First-principles data

- N2TaU (space group Pnma): r2SCAN meta-GGA sizes of spin moments (with spin-orbit coupling, U) 1.15 μB
- Cu8P4Sr (space group I4/m): r2SCAN meta-GGA shear modulus 33.1 GPa, Young's modulus 89.4 GPa, Poisson ratio 0.35, density 6.19 g/cm³, hydrostatic bulk modulus 101 GPa, universal anisotropy index 0.57